Calculated properties

Formula & Space group & Theory & Remark & top zone-centre optical mode [cm-1] \\
\hline
ordered CdS$_{0.6}$Te$_{0.4}$ & R3m & PET-OMAD-S (machine-learned potential) & without LO-TO splitting & 287 \\
CoAu$_3$ & P4/mmm & DFT-HSE06 & not the ground state; without LO-TO splitting & 201 \\